Computed values

- Mg2CdZn2S5 in I-4m2: r²SCAN+rVV10 V/N 21.6 Å³/atom